Calculated properties

According to MACE-MPA-0 (machine-learned potential), ordered In$_{0.25}$Ga$_{0.75}$Ni (No. 166) has a volume of 13.3 Å³/atom.
At the DFT-PBEsol level, MnCoAl$_{4}$O$_{8}$ (No. 216) (remark: not the ground state) shows an electron effective mass of 3.51 m_e.
At the DFT-r2SCAN level, Pt$_{4}$Ag$_{3}$Sn (No. 139) (+2.4% biaxial strain in the (110) plane) shows an energy relative to the unstrained cell of 13.61 meV/atom and a mean in-plane stress, positive in tension of 5.346 GPa.
According to DFT-r2SCAN, cesium hexachlororhenate (Cs$_{2}$ReCl$_{6}$) (No. 225) has a largest spin moment on one atom of 2.485 μB and a median energy of the optical transitions of 9.463 eV.
According to r2SCAN+D3(BJ), C$_{3}$H$_{6}$N$_{8}$ (No. 2) has a lattice constant a of 6.127 Å, a lattice constant b of 6.989 Å, a lattice constant c of 7.869 Å, a density of 1.808 g/cm³, a mean distance to the nearest neighbour of 1.165 Å and a shortest distance from N to its first shell of neighbours of 1.014 Å.
At the r2SCAN+rVV10 level, C$_{9}$H$_{5}$N (No. 2) (at 2 GPa) (remark: doubtful) shows an electron effective mass of 2.70 m_e.
At the PET-MAD-S 1.6 (machine-learned potential) level, Y5Cu4Ga (P4/mmm) shows a lowest optical phonon at the zone centre (negative if imaginary) of 39.90 cm⁻¹.
At the DFT-HSE06 level, Cs$_{2}$Cu$_{2}$ZrTe$_{4}$ (No. 1) (remark: doubtful: it includes the strain energy of another functional's geometry) shows an energy relative to the C222 order with 100% unlike pairs of 111.9 meV/atom.